Computed values

transition-state theory on rev-vdW-DF2//r2SCAN+rVV10 (no better than guessing on published processes) gives the initial uptake of dichlorobis(cyclopentadienyl)hafnium after the inhibitor aniline (100 Pa; a layer with a one-molecule gap in each cell wherever it stays) on clean Cu(111) vs. amorphous SiO2 with 4.1 OH/nm² (under 10 Pa of precursor) (remark: this method missed its lab check on sticking probabilities; first steps on ideal surfaces, not a film's selectivity; one patch of a glass that a learned potential made; the limits are for a further step that takes 1 s or no time; the reference surface relaxed to a lower form; the slab has a lower form; this approach missed its lab check on selectivity; uptake on Cu(111) is rough; uptake on SiO2 may be too low) a lower bound on the base-10 logarithm of the uptake rate on Cu(111) relative to SiO2 at 150 °C of -6.3, a lower bound on the base-10 logarithm of the uptake rate on Cu(111) relative to SiO2 at 250 °C of -6.2, a lower bound on the base-10 logarithm of the uptake rate on Cu(111) relative to SiO2 at 350 °C of -4.9, a log10(uptake rate on Cu(111) / uptake rate on SiO2) at 150 °C, upper limit of 0.6, a log10(uptake rate on Cu(111) / uptake rate on SiO2) at 250 °C, upper limit of 0.8 and a log10(uptake rate on Cu(111) / uptake rate on SiO2) at 350 °C, upper limit of 1.0.

HSE06 on r2SCAN geometries predicts that an extra Ga atom in amorphous Si2N2O (mean over cells' lowest sites) (remark: not checked against measurements; a learned potential made the glass; the guest binds to a flaw of the glass in some cells) has a (+3/+1) defect level above the top of the valence band of 0.55 eV.

r²SCAN gives an O atom (bonded to 3 In and 1 Ga; 3.05 Å from the defect) at an O vacancy holding one H (charge -1; as H on metal; the missing O was bonded to 1 In, 1 Ga and 2 Zn; nearest metals In at 1.8 Å, Zn at 2.0 Å, Zn at 2.3 Å, Ga at 2.7 Å and Ga at 3.5 Å) in non-crystalline In–Ga–Zn oxide with [In]:[Ga]:[Zn] = 2:1:1 (remark: not checked against measurements; a learned potential made the glass; it may ionize in a larger cell; metals trap two of the electrons, and in HSE06 such forms are almost never as stable as charge +1; without the cell's charged background, about 0.2 eV higher per unit of positive charge; with the core hole its sign may differ) an O 1s binding energy shift in the initial-state approximation, relative to the O mean in the pristine film of -0.07 eV and an initial-state ΔBE(O 1s) vs. the same atom without the defect of -0.30 eV.

optB88-vdW//rev-vdW-DF2 predicts that the surface reaction AlBr(ads) + H(ads) → Al(ads) + HBr(ads) on Al-terminated Al3Ta(110) (remark: the same calculation in rev-vdW-DF2 missed its lab check; the surface itself rearranges; only an estimate, as no saddle converged) has a reaction barrier referenced to the separately adsorbed reactants of 1.20 eV.